Simulation summary

Formula & Case & Functional & Remark & Distance of the departing oxygen atom from the attacked boron atom [Å] & Distance of the molecule's chlorine atom from the attacked boron atom [Å] & Internuclear distance r from the transferred H to the Cl of the attacking molecule [Å] & Distance between the leaving O and the transferred H [Å] \\
\hline
borophosphosilicate glass with three B and two P to 14 Si (modelled as Si28B6P4O75) & reaction B-O + HCl → B-Cl + H-O of one molecule with one B-O bond, at one 1.35 Å bond picked as typical, with the attacked B bonded to 3 O, and the leaving O to 1 B and 1 Si at an angle of 142° to the bond, in the product & r2SCAN+rVV10 & the glass is a bond-switching model & 2.61 & 1.76 & 3.76 & 0.97 \\